| formula | space group | system | functional | peak figure of merit with holes at 900 K for the lattice scaled from 300 K |
|---|---|---|---|---|
| CdCN2 | R-3m | - | derived from AMSET without the carriers' screening of phonons (r2SCAN's bands fitted to HSE06's, with spin-orbit coupling), and from the phonons' Boltzmann equation (r2SCAN) | 0.569 |
| Al4GaSb5 | Imm2 | - | derived from AMSET without the carriers' screening of phonons (r2SCAN's bands fitted to HSE06's, with spin-orbit coupling), and from the phonons' Boltzmann equation (r2SCAN+rVV10) | 0.33 |
| Sr2PBr | R-3m | - | derived from AMSET without the carriers' screening of phonons (r2SCAN's bands fitted to HSE06's, with spin-orbit coupling), and from the phonons' Boltzmann equation (r2SCAN+rVV10) | 0.551 |
| α-La2S3 | - | - | derived from AMSET without the carriers' screening of phonons (r2SCAN's bands fitted to HSE06's, with spin-orbit coupling), and from the phonons' Boltzmann equation (r2SCAN+rVV10) | 0.317 |
| AlCdSbSe | R3m | - | derived from AMSET without the carriers' screening of phonons (r2SCAN's bands fitted to HSE06's, with spin-orbit coupling), and from the phonons' Boltzmann equation (r2SCAN+rVV10) | 0.306 |
| ZnCd3Se4 | P-43m | - | derived from AMSET without the carriers' screening of phonons (r2SCAN's bands fitted to HSE06's, with spin-orbit coupling), and from the phonons' Boltzmann equation (r2SCAN+rVV10) | 0.63 |
| Cd2TeS | P3m1 | - | derived from AMSET without the carriers' screening of phonons (r2SCAN's bands fitted to HSE06's, with spin-orbit coupling), and from the phonons' Boltzmann equation (r2SCAN+rVV10) | 0.54 |
| CdMg2TeSe2 | Cmc21 | - | derived from AMSET without the carriers' screening of phonons (r2SCAN's bands fitted to HSE06's, with spin-orbit coupling), and from the phonons' Boltzmann equation (r2SCAN+rVV10) | 0.241 |
| Zn3CdS4 | P-43m | - | derived from AMSET without the carriers' screening of phonons (r2SCAN's bands fitted to HSE06's, with spin-orbit coupling), and from the phonons' Boltzmann equation (r2SCAN+rVV10) | 0.42 |
| Sb2S3 | Pnma | - | derived from AMSET without the carriers' screening of phonons (r2SCAN's bands fitted to HSE06's, with spin-orbit coupling), and from the phonons' Boltzmann equation (r2SCAN+rVV10) | 0.462 |
| AlZnAsSe | Pmn21 | temperature: 300 | derived from AMSET without the carriers' screening of phonons (r2SCAN's bands fitted to HSE06's, with spin-orbit coupling), and from the phonons' Boltzmann equation (r2SCAN) | 0.237 |
| Sr2Cu2ZrS5 | C2/m | - | derived from AMSET without the carriers' screening of phonons (r2SCAN's bands fitted to HSE06's, with spin-orbit coupling), and from the phonons' Boltzmann equation (r2SCAN) | 0.65 |
| Ga2Cu2SeS3 | C2 | - | derived from AMSET without the carriers' screening of phonons (r2SCAN's bands fitted to HSE06's, with spin-orbit coupling), and from the phonons' Boltzmann equation (r2SCAN) | 0.65 |
| SnMg2SiP4 | I-4 | - | derived from AMSET without the carriers' screening of phonons (r2SCAN's bands fitted to HSE06's, with spin-orbit coupling), and from the phonons' Boltzmann equation (r2SCAN) | 0.357 |
| HgMgSi2P4 | I-4 | - | derived from AMSET without the carriers' screening of phonons (r2SCAN's bands fitted to HSE06's, with spin-orbit coupling), and from the phonons' Boltzmann equation (r2SCAN) | 0.95 |